We ran HSE06@PBE on a (110) film of AlSb (about 9 Å thick) and found that its theoretical energy band gap is 1.38 eV. When a (001)-oriented Ta4C5 surface (space group I4/m) (6.6 Å film) is calculated with DFT (PBE), the WF is 4.50 eV. We ran DFT-LDA on a (11-20)-oriented BeZn2S3 surface (space group P3m1) (5.5 Å film) (remark: doubtful: it includes the strain energy of another functional's geometry) and found that its surface energy γ is 0.69 J/m2. We ran PET-OMat-S (machine-learned potential) on a Sb-on-Cd substitution (Sb_Cd) in α-CdSO4 (1 in 4) and found that its substitutional energy is 2.01 eV. We ran DFT (PBE) on a sheet of ScGaS3 and found that its a is 3.745 Å and its thickness between the outermost atoms is 6.050 Å. We ran r2SCAN meta-GGA on a Mo-on-Nb substitution (Mo_Nb) in A15 Nb3Ge (1 in 24) and found that its a is 5.136 Å, its avg. dopant–NN distance (14 neighbors) is 2.965 Å and its change in average atomic volume is -0.630 %. When Ag2Ni3Sn2 (space group Cm) is calculated with MACE-MPA-0 (machine-learned potential), the B0 is 83 GPa. When a Bi-on-Se substitution (Bi_Se) (site 1 of 2) in gamma-GaSe (space group R3m) (under +2% of biaxial strain in the (0001) plane, 1 in 14) is calculated with r2SCAN meta-GGA (remark: doubtful: it includes the strain energy of another functional's geometry), the substitutional energy is 2.14 eV. We ran PET-OMat-S (machine-learned potential) on the (010) surface of FeNiB2 (space group Amm2) (4.3 Å film) and found that its surface energy γ is 2.84 J/m2. We ran PBE+D3(BJ) on a sheet of Ti5AlI2 (space group I4/mmm) (1 layer) and found that its enthalpy of formation is -0.37 eV/atom. We ran LAK on a (001) film of ScN (about 11 Å thick) and found that its valence band maximum below the vacuum level is 3.82 eV. When a (100)-oriented Cs2TiBrICl4 surface (space group I4mm) (14.8 Å film) is calculated with DFT (PBE), the valence band maximum below the vacuum level is 6.06 eV.